Simulation summary

HISS run on oxygen vacancy (V_O) close to the interface between amorphous HfO2 and amorphous Al2O3, 5.0 Å into the amorphous Al2O3 from interface 1, total charge +1, reaction: H in the O vacancy → the vacancy + H on a nearby anion (remark: one path at one site in one model; not checked against measurements) finished: activation barrier in the forward direction = 3.13 eV